First-principles data

With r2SCAN+rVV10, we obtain for NH2 on the rutile GeO2 (110) surface, bare (adsorbed as the whole molecule, 0.93 per square nanometre) a shortest interfacial N-Ge bond, adsorbate N to substrate Ge of 1.99 Å and a largest adsorption-induced change in N-H bond length of -0.003 Å.